Calculated properties

When CH3O adsorbed on Ru(10-15) precovered with 1.2 dmbd per nm² (1.69 nm² cell, dmbd: 2,3-dimethylbutadiene) is calculated with rev-vdW-DF2, the nearest-neighbour O_ads–Ru_surf distance is 2.08 Å, the d_C–H of the adsorbed species is 1.10 Å and the d_C–O of the adsorbed species is 1.43 Å.